First-principles data

formula, case, theory, remark, result
clean Ge(100)-p(2×2) with buckled dimers, "C atom (in C6H14N; bonded to H, N and 2 C; one of 2 alike) of the adsorbed product of the step SiH3(NiPr2) → SiH3* + NiPr2*, coverage 0.78 per nm²", HSE06 ΔSCF on r²SCAN+rVV10 geometries, not checked against measurements; the product may have lower forms, "core-level C 1s binding-energy shift (relative to C bonded to H, N and 2 C in gaseous SiH3(NiPr2)) -1.08 eV"
TiN(100) (clean surface), "C atom (in C4H13N2Si; bonded to 3 H and N; one of 4 alike) of the adsorbed product of the step SiH(NMe2)3 → SiH(NMe2)2* + NMe2*, coverage 0.86 per nm²", RPBE ΔSCF on r²SCAN+rVV10 geometries, "not checked against measurements; the program warned about the relaxation's electronic state; the product may have lower forms; the hole is probably overscreened in this small cell; a charge-transfer final state, so the main line may lie higher", "chemical shift ΔE_b of the C 1s core level, vacuum-referenced by adding the adsorbate-free surface's work function, relative to C bound to 3 H and N in an isolated HSi(NMe2)3 molecule -1.77 eV"
a-SiO₂ with OH coverage of 4.1 nm⁻², "C atom (in C3H7O2V; bonded to H, O and 2 C) of the adsorbed product of the step O-H* + O-VO(OiPr)2* → (O)2VO(OiPr)* + iPrOH (earlier: VO(OiPr)3 binds at O-H and loses OiPr as iPrOH), coverage 0.69 per nm²", PBEsol ΔSCF on r²SCAN+rVV10 geometries, "not checked against measurements; one small patch, and a learned potential made the glass; the surface is metastable, as it has a lower form; the product may have lower forms", "core-level C 1s binding-energy shift (relative to C bonded to H, O and 2 C in gaseous VO(OiPr)3) 0.52 eV"
"Ru(0001)-p(2×2)-O (θ = 1/4, hcp sites)", "C atom (bonded to 3 H and C, and to Ru of the surface) of intact adsorbed Mo(NtBu)2(NMe2)2, coverage 0.57 per nm²", RPBE ΔSCF on r²SCAN+rVV10 geometries, not checked against measurements, "core-level C 1s binding-energy shift (relative to C bonded to 3 H and C in gaseous Mo(NtBu)2(NMe2)2, after adding the adsorbate-free surface's work function) -0.55 eV"
InP(110) (clean surface), "C atom (bonded to 3 H and Si; one of 3 alike) of intact adsorbed SiMe3(NMe2), coverage 0.68 per nm²", PBEsol ΔSCF on r²SCAN+rVV10 geometries, not checked against measurements, ΔE_B(C 1s) relative to C bound to one Si and 3 H in gaseous (CH3)3SiN(CH3)2 -0.25 eV
hydroxylated m-HfO₂(001) at a bridging OH coverage of 7.6 nm⁻², "C atom (bonded to H, 2 C and Hf, and to Hf of the surface) of intact adsorbed HfCp(NMe2)3, coverage 0.95 per nm²", HSE06 ΔSCF on r²SCAN+rVV10 geometries, "not checked against measurements; partly dissociated, with a bond stretched by over 18%; at best metastable, as a reacted form is lower", "BE(C 1s) − BE(C 1s of C bonded to H, 2 C and Hf in gaseous HfCp(NMe2)3) -1.26 eV"
bare W(110) surface, "C atom (in CH3Al; bonded to 3 H and Al) of the adsorbed product of the step AlMe2* → AlMe* + Me* (earlier: AlMe3 monomer dissociates at its bond to Me), coverage 0.88 per nm²", r²SCAN ΔSCF on r²SCAN+rVV10 geometries, "not checked against measurements; the product may have lower forms; a charge-transfer final state, so the main line may lie higher", "C 1s CLS (reference: C bonded to 3 H and Al in TMAl gas, WF of the adsorbate-free surface added) -1.19 eV; final-state (screening) part of the C 1s shift (relative to C bonded to 3 H and Al in gaseous AlMe3, after adding the adsorbate-free surface's work function) -2.13 eV"
(0001)-oriented α-Al₂O₃ with its surface hydroxylated to 15.3 bridging OH per nm², "C atom (bonded to 3 H and C; one of 8 alike) of intact adsorbed Ti(OiPr)4, coverage 0.73 per nm²", r²SCAN ΔSCF on r²SCAN+rVV10 geometries, not checked against measurements, core-level C 1s binding-energy shift (relative to C bonded to 3 H and C in gaseous Ti(OiPr)4) -0.74 eV; initial-state part of the C 1s shift (relative to C bonded to 3 H and C in gaseous Ti(OiPr)4) 0.05 eV